vdW-DF-cx predicts that ordered Mg0.25Cd0.25Zn0.5S (#160) has a calculated band gap of 1.84 eV.